Simulation summary

When tetragonal Sb2S2Te (space group I4/mmm, no. 139) (pressure: 4 GPa) is calculated with r2SCAN (remark: doubtful), the density of states within about 0.2 eV of the Fermi level is 0.098 states/eV per atom.
We ran PBE on L12 Pd3La (remark: doubtful) and found that its density of states within about 0.2 eV of the Fermi level is 0.254 states/eV per atom.
When IrCuAl2 (space group P4/mmm) is calculated with MS2, the density of states within about 0.2 eV of the Fermi level is 0.272 states/eV per atom and the mean Fermi velocity is 7.157 10⁵ m/s.
We ran PBE on orthorhombic Al5Ni3CoRu (space group Amm2, no. 38) and found that its density of states within about 0.2 eV of the Fermi level is 0.467 states/eV per atom, its spin polarisation near the Fermi level is -4.65 % and its largest spin moment on one atom is 0.634 μB.
We ran PBE on rhombohedral ordered InP0.5Sb0.5 (space group R3m, no. 160) (biaxial ε∥ = +2%, (0001) plane) (remark: doubtful) and found that its density of states within about 0.2 eV of the Fermi level is 0.063 states/eV per atom.
When tetragonal In2LuSi (space group P4/mmm, no. 123) is calculated with PBE (remark: doubtful), the density of states within about 0.2 eV of the Fermi level is 0.402 states/eV per atom.
We ran PBEsol on trigonal Ga2NP (space group P3m1, no. 156) (lattice parameters set to Al2NP values) and found that its density of states within about 0.2 eV of the Fermi level is 0.079 states/eV per atom.
We ran PBE on δ′-LiAl3 (space group Pm-3m) (-0.75% uniaxial strain along [111]) and found that its density of states within about 0.2 eV of the Fermi level is 0.315 states/eV per atom and its mean Fermi velocity is 11.93 10⁵ m/s.
We ran WC on orthorhombic PdCoFe2 (space group Pmmm, no. 47) and found that its density of states within about 0.2 eV of the Fermi level is 1.020 states/eV per atom, its mean Fermi velocity is 2.776 10⁵ m/s, its spin polarisation near the Fermi level is -66.51 % and its largest spin moment on one atom is 2.704 μB.
We ran LDA on rhombohedral Bi2SnMg (space group R3m, no. 160) (remark: doubtful) and found that its density of states within about 0.2 eV of the Fermi level is 0.214 states/eV per atom.
We ran optB88-vdW on C40 VSi2 (space group P6_222, no. 180) and found that its density of states within about 0.2 eV of the Fermi level is 0.551 states/eV per atom.
We ran PBEsol+SOC on hexagonal ordered Hf0.5Ti0.5N (space group P-6m2, no. 187) and found that its density of states within about 0.2 eV of the Fermi level is 0.281 states/eV per atom.
We ran r2SCAN on tetragonal Nb2Ta2CN3 (space group I4/mmm, no. 139) (pressure: 10 GPa) and found that its density of states within about 0.2 eV of the Fermi level is 0.431 states/eV per atom.
When tetragonal MoTiLi2O6 (space group P4/mmm, no. 123) is calculated with vdW-DF (remark: doubtful), the density of states within about 0.2 eV of the Fermi level is 0.085 states/eV per atom.
When trigonal RhRu (space group P-3m1, no. 164) is calculated with SCAN, the density of states within about 0.2 eV of the Fermi level is 0.952 states/eV per atom and the mean Fermi velocity is 4.765 10⁵ m/s.
We ran r2SCAN on hcp Ti (biaxial ε∥ = -2.4%, (0001) plane) and found that its density of states within about 0.2 eV of the Fermi level is 0.881 states/eV per atom, its mean Fermi velocity is 3.088 10⁵ m/s, its energy relative to the unstrained cell is 14.60 meV/atom and its mean in-plane stress, positive in tension is -5.692 GPa.
We ran PBEsol on trigonal MoZrN2 (space group P-3m1, no. 164) (-1% [0001] uniaxial strain) and found that its density of states within about 0.2 eV of the Fermi level is 0.326 states/eV per atom, its energy relative to the unstrained cell is 2.213 meV/atom and its uniaxial stress, positive in tension is -6.168 GPa.
We ran PBEsol on Ti2Ta2NbCo5 (space group P4/mmm) (-3% biaxial strain in the (110) plane) and found that its density of states within about 0.2 eV of the Fermi level is 1.156 states/eV per atom and its mean in-plane stress, positive in tension is -7.117 GPa.
We ran LDA on trigonal CeOTe (space group P3m1, no. 156) (remark: doubtful) and found that its density of states within about 0.2 eV of the Fermi level is 0.733 states/eV per atom and its spin polarisation near the Fermi level is 20.59 %.
When trigonal MoNb2ZrN4 (space group P-3m1, no. 164) (biaxial ε∥ = -1%, (11-20) plane) is calculated with LDA (remark: doubtful: the k-mesh, or the interpolation on it, may be too coarse), the density of states within about 0.2 eV of the Fermi level is 0.386 states/eV per atom.
When GaAlAsBi (space group R3m) (+1% biaxial strain in the (11-20) plane) is calculated with LDA, the density of states within about 0.2 eV of the Fermi level is 0.069 states/eV per atom, the energy relative to the unstrained cell is 1.929 meV/atom and the mean in-plane stress, positive in tension is 1.102 GPa.
We ran r2SCAN on tetragonal ZrHfAs3Se (space group P4mm, no. 99) (biaxial ε∥ = +1%, (110) plane) and found that its density of states within about 0.2 eV of the Fermi level is 0.170 states/eV per atom.
When hexagonal MoN (space group P6_3mc, no. 186) is calculated with PBEsol, the density of states within about 0.2 eV of the Fermi level is 0.711 states/eV per atom, the mean Fermi velocity is 3.770 10⁵ m/s and the energy relative to the NiAs type structure is 320.7 meV/atom.
We ran revPBE on LaO (space group Fm-3m) and found that its density of states within about 0.2 eV of the Fermi level is 0.416 states/eV per atom and its mean Fermi velocity is 8.512 10⁵ m/s.